First-principles data

Q: What does r2SCAN+rVV10 give for C26H24N6O8 in No. 2?
A: The 2p-projected electron count per N site in the occupied bands is 3.1 and the centroid of the occupied N 2p PDOS (E_VBM = 0) is -5.89 eV.

Task: estimate the r2SCAN result for Sr5Pt2In in No. 140.
Answer: 5d-projected electron count per Pt site in the occupied bands 9.5, Pt 5d-band center vs. EF (occupied states) -2.83 eV, 5s-projected electron count per In site in the occupied bands 1.7, In 5s-band center vs. EF (occupied states) -5.08 eV, 5p-projected electron count per In site in the occupied bands 3.5 and In 5p-band center vs. EF (occupied states) -0.85 eV

Task: estimate the r2SCAN result for Pd5Cu4In in No. 123.
Answer: 4d-projected electron count per Pd site in the occupied bands 9.5, Pd 4d-band center vs. EF (occupied states) -2.80 eV, 3d-projected electron count per Cu site in the occupied bands 9.8, Cu 3d-band center vs. EF (occupied states) -2.07 eV, 5s-projected electron count per In site in the occupied bands 1.0 and In 5s-band center vs. EF (occupied states) -6.92 eV

Q: What does r2SCAN+rVV10 give for TeSe2 in No. 12?
A: The 5s-projected electron count per Te site in the occupied bands is 2.0, the centroid of the occupied Te 5s PDOS (E_VBM = 0) is -10.67 eV, the 5p-projected electron count per Te site in the occupied bands is 3.7, the centroid of the occupied Te 5p PDOS (E_VBM = 0) is -2.81 eV, the 4p-projected electron count per Se site in the occupied bands is 4.2 and the centroid of the occupied Se 4p PDOS (E_VBM = 0) is -3.33 eV.